Formula  Space group  Case  Method  Result
MoNb₂HfC₄  C2/m  +1.5% uniaxial strain along [001], other dimensions held  r2SCAN  density of states within about 0.2 eV of the Fermi energy 0.405 states/eV per atom; elastic strain energy 3.595 meV atom⁻¹; uniaxial stress (tension positive) 6.870 GPa
BiSc₄TeSeS  P2/m  -  PBEsol  density of states within about 0.2 eV of the Fermi energy 0.480 states/eV per atom
Al3NiRh  P3m1  -  LDA  density of states within about 0.2 eV of the Fermi energy 0.387 states/eV per atom
RhOsLa₂Si₄  Amm2  -1% uniaxial strain along [100]  PBEsol  density of states within about 0.2 eV of the Fermi energy 0.448 states/eV per atom; elastic strain energy 1.096 meV atom⁻¹; uniaxial stress (tension positive) -1.790 GPa